DFT results

HSE06 hybrid DFT predicts that interstitial N in 3C-SiC (space group F-43m) (net spin 1 μB at charge +2 and 0 μB at charge +1) (remark: the spin is unsure; such values missed their lab check) has a spectral width of the emission at T = 0 K (e⁻ capture, initial q = +2) of 0.44 eV. HSE06 hybrid DFT predicts that gold on the gallium site (Au_{Ga}) in beta-gallia (space group C2/m, No. 12) (Ga site, CN = 6 (O), d_avg = 2.00 Å, M = 0 μB (q = +2), 1 μB (q = +1)) (remark: such values missed their lab check) has a spectral width of the emission at T = 0 K (e⁻ capture, initial q = +2) of 0.55 eV. DD-r2SCAN predicts that Fe on Y's site in cubic Y2O3 (space group Ia-3) (on the Y site with 6 O neighbours at a mean 2.28 Å, net spin 4 μB at charge +1 and 5 μB at charge 0) (remark: such values missed their lab check) has a spectral width of the emission at T = 0 K (e⁻ capture, initial q = +1) of 0.64 eV. HISS predicts that the complex formed by chromium in an interstitial position and substitutional zinc (Cr_{i}–Zn_{Si}) in diamond cubic silicon (total magnetic moment 3 μB for q = +1 and 4 μB for q = 0) (remark: such values missed their lab check) has a spectral width of the emission at T = 0 K (e⁻ capture, initial q = +1) of 0.12 eV and a spectral width of the emission at T = 0 K (h⁺ capture, initial q = 0) of 0.12 eV. HSE06 hybrid DFT gives the complex formed by titanium on the hafnium site and fluorine on the oxygen site (Ti_{Hf}–F_{O}) in monoclinic hafnium dioxide (space group P2_1/c, No. 14) (O site with Hf coordination number 3 and average bond distance 2.08 Å, supercell moment 0 μB for charge +1, 1 μB for charge 0, metastable atomic arrangement for charge 0) (remark: the host also self-traps holes; such values missed their lab check) a spectral width of the emission at T = 0 K (h⁺ capture, initial q = 0) of 0.56 eV. r2SCAN meta-GGA gives Ge on Ga's site next to Mn on Ga's site in wurtzite GaN (space group P63mc) (net spin 3 μB at charge +2 and 4 μB at charge +1) (remark: the pair isn't bound at some charges; such values missed their lab check) a spectral width of the emission at T = 0 K (e⁻ capture, initial q = +2) of 0.46 eV. r2SCAN meta-GGA predicts that osmium on the titanium site (Os_{Ti}) in rutile (titania) (total magnetic moment 1 μB for q = -1 and 0 μB for q = -2) (remark: the spin is unsure; depends on the cell's size; the host also self-traps holes; such values missed their lab check) has a spectral width of the emission at T = 0 K (h⁺ capture, initial q = -2) of 0.38 eV.